With RPA+rSE@PBEsol//r²SCAN+rVV10, we obtain for NH3 adsorbed on α-quartz SiO2(10-10) with 7.6 vicinal silanols per nm² (coverage 0.76 per nm², intact) (remark: the same calculation in CCSD(T)-corrected RPA+rSE missed its lab check) an adsorbate binding energy Eb (more negative = stronger binding) of -0.68 eV. With rev-vdW-DF2//r²SCAN+rVV10, we obtain for Ru(EtCp)2 adsorbed on Si0.5Ge0.5(100), with OH on each dimer's Si and H on its Ge, on alternate sides of the row (molecularly adsorbed at 0.82 per nm²) (remark: not checked against measurements; one random arrangement of the alloy) an adsorbate binding energy Eb (more negative = stronger binding) of -0.87 eV. Calculations on InMe3 adsorbed on hydroxylated monoclinic HfO2(001), with 7.6 bridging OH per nm² (molecularly adsorbed at 0.95 per nm²) with HSE06-D3//r²SCAN+rVV10 (remark: not checked against measurements) yield an adsorbate binding energy Eb (more negative = stronger binding) of -1.28 eV. With RPBE//rev-vdW-DF2, we obtain for HCl on Ru(0001) (remark: the same calculation in rev-vdW-DF2 missed its lab check; some starts fell apart, so it may be short-lived) an adsorption energy ΔE_ads (exothermic negative) of 0.12 eV. With RPBE//rev-vdW-DF2, we obtain for MoCl5(ads) on Si-terminated t-MoSi2(112) (H precoverage = 7.3 nm⁻²) (supercell area of 1.24 nm²) (remark: the same calculation in rev-vdW-DF2 missed its lab check on clean surfaces; the layer rearranges into a higher form than its reference, and a lower one may exist; it may split as it lands) an adsorption energy ΔE_ads (exothermic negative) of -0.75 eV. With rev-vdW-DF2, we obtain for SiH4 adsorbed on Mo(110) (remark: this method missed its lab check; some starts fell apart, so it may be short-lived) an adsorption energy ΔE_ads (exothermic negative) of -2.45 eV. Calculations on SiH3Cl adsorbed on Si(100)-(2×1), with one H on each dimer atom (coverage 0.85 per nm², intact) with ωB97M-V//r²SCAN+rVV10 (remark: not checked against measurements) yield an adsorbate binding energy Eb (more negative = stronger binding) of -0.34 eV. With r²SCAN+rVV10, we obtain for SiH3 on fluorinated α-Al2O3(0001) with 15.3 bridging F/nm² (molecularly adsorbed at 0.73 per nm²) (remark: not checked against measurements) an adsorbate binding energy Eb (more negative = stronger binding) of -0.15 eV.